| Formula | Symmetry | System | Functional | Remark | Result |
|---|---|---|---|---|---|
| Ta2P | Pnma | - | OFR2 | - | D(E) averaged from about 0.4 eV below to about 0.4 eV above E_F 0.550 states/eV per atom |
| LiVTe2 | P3m1 | - | PBEsol | - | D(E) averaged from about 0.4 eV below to about 0.4 eV above E_F 0.534 states/eV per atom; ΔE relative to the P63/mmc configuration 103.9 meV/atom |
| Ir2Rh4Al3Ge3 | Pmmm | - | HSE03+SOC | - | D(E) averaged from about 0.4 eV below to about 0.4 eV above E_F 0.257 states/eV per atom |
| IrGe4 | P3121 | -1.5% biaxial strain in the (0001) plane | r2SCAN | - | D(E) averaged from about 0.4 eV below to about 0.4 eV above E_F 0.216 states/eV per atom; strain-induced change in total energy 6.216 meV/atom; average in-plane stress (tensile positive) -3.839 GPa |
| Y5O7 | C2/m | uniaxial strain ∥ [010]: +4.5% | PBEsol | - | D(E) averaged from about 0.4 eV below to about 0.4 eV above E_F 0.169 states/eV per atom; strain-induced change in total energy 19.64 meV/atom; applied uniaxial stress (σ > 0 for tension) 10.25 GPa |
| TaCoTe2 | P2_1/c | 4.5 GPa | r2SCAN+D3(BJ) | - | D(E) averaged from about 0.4 eV below to about 0.4 eV above E_F 0.686 states/eV per atom |
| LuCu2O4 | I4_1/a | uniaxial strain ∥ [001]: -1% | PBEsol | - | D(E) averaged from about 0.4 eV below to about 0.4 eV above E_F 0.399 states/eV per atom; spin polarization ratio near the Fermi energy 27.37 %; largest on-site spin moment 0.230 Bohr magnetons; strain-induced change in total energy 1.067 meV/atom; applied uniaxial stress (σ > 0 for tension) -3.182 GPa |
| NbNi3 | R-3m | - | TM | doubtful: the average over energy may be far from the value at the Fermi level itself, and can even change the other way | D(E) averaged from about 0.4 eV below to about 0.4 eV above E_F 0.815 states/eV per atom |
| Nb8Co4SnSb3 | Cm | - | PBEsol | - | D(E) averaged from about 0.4 eV below to about 0.4 eV above E_F 0.868 states/eV per atom |
| Mg6Co4ZnCdSi4 | Cm | in the Mg6Ir4ZnCdSi4 lattice | PBEsol | - | D(E) averaged from about 0.4 eV below to about 0.4 eV above E_F 0.493 states/eV per atom |
| Si6CSn4Ge | P1 | 6 GPa | optB86b-vdW | - | D(E) averaged from about 0.4 eV below to about 0.4 eV above E_F 0.094 states/eV per atom |
| W6AgSe8 | R-3 | - | PBEsol | - | D(E) averaged from about 0.4 eV below to about 0.4 eV above E_F 0.558 states/eV per atom |
| Ta2WVS8 | Imm2 | 1.5 GPa | r2SCAN+rVV10 | - | D(E) averaged from about 0.4 eV below to about 0.4 eV above E_F 0.515 states/eV per atom |
| Ca2CoNi3 | C2/m | uniaxially strained by +3.6% along [010], zero transverse strain | r2SCAN | - | D(E) averaged from about 0.4 eV below to about 0.4 eV above E_F 0.749 states/eV per atom; spin polarization ratio near the Fermi energy -8.63 %; largest on-site spin moment 1.851 Bohr magnetons; strain-induced change in total energy 8.584 meV/atom; applied uniaxial stress (σ > 0 for tension) 4.177 GPa |
| Ni7PtSn8 | P-3m1 | uniaxially strained by -2.25% along [1-100], zero transverse strain | PBEsol | - | D(E) averaged from about 0.4 eV below to about 0.4 eV above E_F 0.447 states/eV per atom; strain-induced change in total energy 5.148 meV/atom; applied uniaxial stress (σ > 0 for tension) -4.382 GPa |
| HfZr2Pt4Ge4 | Immm | at 4 GPa | HSE06 | doubtful: the average over energy may be far from the value at the Fermi level itself, and can even change the other way | D(E) averaged from about 0.4 eV below to about 0.4 eV above E_F 0.215 states/eV per atom |